According to PET-OMat-S+D3(BJ) (machine-learned potential), antifluorite potassium selenide has a Hill-averaged shear modulus GH of 6.51 GPa, a Young's modulus (Voigt–Reuss–Hill average) of 17.62 GPa, a C11 of 30.37 GPa, a C12 of 14.92 GPa, a C44 of 5.81 GPa and a Poisson's ratio (Hill) of 0.354. At the PBE+D3(BJ) level, GeSiS₃O (No. 1) shows a calculated energy gap of 2.77 eV. At the r²SCAN level, SnSiGe2 (Cm) shows a compression modulus of 67 GPa. According to GGA-PBEsol, the (100) surface of In2AlNAs2 (Imm2) (7.7 Å film) (remark: doubtful: it includes the strain energy of another functional's geometry) has a surface energy of 0.46 J/m².